1. Pd<sub>2</sub>GeSi [Pmn2<sub>1</sub>], +0.75% uniaxial strain parallel to [001]: DFT-r2SCAN calculated energy band gap 0.00 eV
2. SiGe [P-3m1], -4.5% [0001] uniaxial strain, lateral dimensions fixed: DFT-PBEsol (remark: doubtful: the gap is so narrow that the bands may be crossed or inverted) calculated energy band gap 0.10 eV [expt.: Si0.5Ge0.5 (alloy, amorphous): optical gap 1.45 eV (film, hydrogenated a-Si,Ge:H, about 50 at.% Ge, glow discharge, Tauc plot)]
3. InGa2P3 [R3], at 4.5 GPa: DFT-PBEsol calculated energy band gap 1.10 eV
4. FeMg<sub>2</sub>SrH<sub>8</sub> [P-3m1]: HSE03 calculated energy band gap 3.58 eV
5. BaSr2Ti3O9 [P4/mmm], +1.6% biaxial strain in the (001) plane, other dimensions held: GLLB-SC calculated energy band gap 3.72 eV
6. Ti<sub>2</sub>BiScO<sub>6</sub> [R3]: DFT-HSE06 calculated energy band gap 0.00 eV
7. SnHfPb<sub>2</sub>O<sub>6</sub> [R3m]: PBEsol+U calculated energy band gap 2.91 eV
8. Ti<sub>3</sub>AlC<sub>2</sub> (titanium aluminum carbide 312) [P6<sub>3</sub>/mmc]: LDA (VWN) calculated energy band gap 0.00 eV [expt.: band gap 0 eV (MAX phase, a metal, no gap)]
9. m-hafnium dioxide, pressure: 6 GPa: HSE06@PBE calculated energy band gap 6.11 eV [expt.: HfO2 (monoclinic, P21/c) at ambient pressure: band gap 5.7 eV]
10. Ge9Si [R3m], -0.5% biaxial strain in the (0001) plane: DFT-PBEsol calculated energy band gap 0.20 eV
11. AlIn<sub>2</sub>B<sub>3</sub>As<sub>6</sub> [P-6]: r²SCAN+rVV10 calculated energy band gap 0.00 eV
12. Si3GeO8 [Cmmm]: HSE06@PBE calculated energy band gap 5.56 eV